Calculations on fergusonite-type europium orthoniobate (ion: He, by: interstitial) with the learned potential PET-OMat (on structures that it relaxed and DFT didn't) yield a ML-potential diffusion barrier for interstitial He of 1.41 eV and a MLIP helium interstitial migration energy for three-dimensional diffusion of 2.17 eV.